Computed values

| Formula | Space group | Case | Functional | Remark | Result |
|---|---|---|---|---|---|
| Pd₃Zn(1 0 2) surface | P4/mmm | - | LDA | - | work function φ 5.36 eV |
| Ni₅Ge₃ | P6̄2m | - | r2SCAN | - | calculated density 8.65 g/cc; energy above the convex hull of competing phases 37 meV/atom; atomisation energy per atom 4.60 eV atom⁻¹; electronic DOS g(E_F) 0.55 per eV per atom |
| AlCr(BO3)2 | R-3 | temperature: 300, grain: 20, mass of: B, mass: 27.0 | Boltzmann equation in r2SCAN, with B's mass set to 27 | - | mean relative phonon linewidth at 300 K (BTE, r2SCAN, one element's mass changed) 0.59 %; relative coherence contribution to the lattice thermal conductivity at 300 K (BTE, r2SCAN, one element's mass changed) 0.86 %; Γ_4ph/Γ_total of heat-carrying phonons at 300 K (r2SCAN, BTE, mass of one element changed) 1.8 %; mean free path above which phonons carry half of the heat at 300 K (Boltzmann transport equation, r²SCAN, altered mass for one element) 54.7 nm |
| Rh₂Zn₃ | I4/mmm | - | r2SCAN | - | enthalpy of formation -0.41 eV atom⁻¹ |
| ZrNiBi | F4̄3m | - | the bands' velocities (r2SCAN, with PBEsol's spin-orbit correction) | - | plasma frequency (r2SCAN, with any SOC correction) 4.09 eV |
| Lu3InO6 | Ia-3 | - | HSE06 | - | calculated direct band gap 4.02 eV |
| WSi₂O₆ | C2/c | - | r2SCAN+U | the magnetic order is undecided | total magnetic moment per atom 0.22 μB/atom |
| La₄Tl₃ | R3̄ | - | r2SCAN | - | enthalpy of formation -0.47 eV atom⁻¹ |
| TlLaTeSe(1 0 0) surface | F4̄3m | - | r2SCAN+rVV10 | - | IP 4.54 eV |
| Si₂₇As₄ | I4̄3m | wavelength: 850, thickness: 600, diameter: 5, bias: 1.2, gap: HSE06, bands: hse06 | a photodiode's simulation (drift-diffusion, with HSE06's gap and carriers and r2SCAN's spectrum) | - | bandwidth (BW) as a photodiode 82.46 GHz; QE at 850 nm 26 %; bandwidth-efficiency product 21.77 GHz; saturation photocurrent per unit area 35968.1 A/cm² |
| CaYbSe₂ | R3̄m | - | HSE06 | - | enthalpy of formation -2.19 eV atom⁻¹ |
| Al₅(SH)S₇ | P1 | - | r2SCAN | - | bulk modulus 39 GPa |
| LiSc₇B₈O₄ | P3̄m1 | - | r2SCAN | - | calculated band-gap energy 0.00 eV |
| La₅Ir₃ | I4̄ | - | r2SCAN | - | product of bulk resistivity and electron mean free path 77.9 10⁻¹⁶ Ω m²; minimum ρλ over the transport axes 71.5 10⁻¹⁶ Ω m²; ρ × λ (worst-case axis) 94.6 10⁻¹⁶ Ω m²; degree of current spin polarization (negative when minority-spin dominated) 0.00 % |
| Ti₃NbB₃O₁₃ | R3 | - | DD-RSH-CAM with spin-orbit coupling | - | offset of the lowest direct gap above the band gap calculated with DD-RSH-CAM 0.06 eV |
| Sc₄O₃N | R3̄m | spin-restricted | r2SCAN | - | calculated density 4.52 g/cc; electronic DOS g(E_F) 0.33 per eV per atom |
| manganese tetraboride | Immm | - | r2SCAN | - | enthalpy of formation -0.22 eV atom⁻¹ |
| TmNb₃O₆(0001) surface | P6₃22 | - | r2SCAN | - | work function φ 2.95 eV |
| Mg₄Ni₆Ge₂O₁₂(AsO₄) | Cm | - | r2SCAN+DMFT at 600 K with no U on the anions, paramagnetic, from the conductivity under 0.5 eV | as a metal, which may be false | DMFT plasma energy from the partial conductivity sum rule with a cutoff of 0.5 eV 1.06 eV |
| Ba2MgTaO6 | Fm-3m | - | G0W0@r2SCAN | - | G0W0 band narrowing at the Fermi level (r2SCAN starting point) 5 %; occupied bandwidth from G₀W₀ on top of r²SCAN 5.50 eV; G0W0 quasiparticle weight at the Fermi level (r2SCAN starting point) 0.46 |
| Rb6O | C2/m | - | optB86b-vdW | - | mean atomic volume 60.0 Å³/atom |
| α-mercury(II) iodide | - | carriers: both | HSE06 | - | minimum same-k energy spacing from the lowest conduction band to the next near the conduction band minimum in HSE06 1.18 eV; smallest HSE06 direct gap between the first and second conduction bands near the band edge (up to 5 eV) 1.18 eV; HSE06 hole effective mass along the lightest direction 0.53 m_0; maximum effective mass of holes over all directions with the HSE06 hybrid functional 1.03 m_0; valence-band DOS effective mass m_d* from HSE06 0.54 m_0; assured DOS mass m_d* for holes from HSE06 0.54 m_0 |
| BaNb₄O₆ | P4/mmm | - | G0W0@r2SCAN | - | G0W0 band narrowing at the Fermi level (r2SCAN starting point) -1 %; occupied bandwidth from G₀W₀ on top of r²SCAN 8.91 eV; G0W0 quasiparticle weight at the Fermi level (r2SCAN starting point) 0.66 |
| MgCd₃Te₈ | R3̄ | - | HSE06 | - | calculated band-gap energy 1.19 eV |